crystal & space group & system & method & remark & result \\
\hline
Ti7W6O30 & P3 & - & LDA & - & volume 12.1 Å³ per atom \\
Cd2Pd6B & Fm-3m & - & rVV10 & - & theoretical band gap 0.00 eV \\
Al$_{2}$CuNiIr$_{2}$ & P4mm, tetragonal & -3.6% uniaxial deformation along [110] & r²SCAN & - & mean transverse strain 1.144 % \\
MnTa$_{2}$S$_{2}$Se$_{4}$ & P3m1, trigonal & FM & r2SCAN+rVV10 & - & net moment 0.50 μB per atom \\
Fe2Pd & P-3m1 & - & HSE06 & - & density of states within about 0.2 eV of the Fermi level 0.384 states/eV per atom; spin polarisation near the Fermi level -28.85 %; largest spin moment on one atom 3.451 μB \\
Zn$_{3}$HgBeSe$_{5}$ & C222, orthorhombic & C2-ordered, unlike-pair fraction 40% & PET-OMat-S (machine-learned potential) & doubtful: a label or description may not fit the structure that was computed & energy relative to the Imm2 order with 40% unlike pairs 2.168 meV/atom \\
Ta$_{2}$AsP & Imm2, orthorhombic & Imm2-ordered, unlike-pair fraction 33% & PET-OMat-S (machine-learned potential) & - & energy of formation -0.71 eV per atom \\
VWSe$_{4}$ & Cmm2, orthorhombic & - & rev-vdW-DF2 & - & energy of formation -0.61 eV per atom \\